Calculated properties

When ZnSnN2 (zinc tin nitride) (space group R3m) (pressurized to 3 GPa) is calculated with GGA-PBEsol, the a is 3.356 angstrom, the cell length c is 16.22 angstrom, the calculated density is 6.679 g/cm³ and the average nearest-neighbor distance ⟨d_NN⟩ is 2.022 angstrom.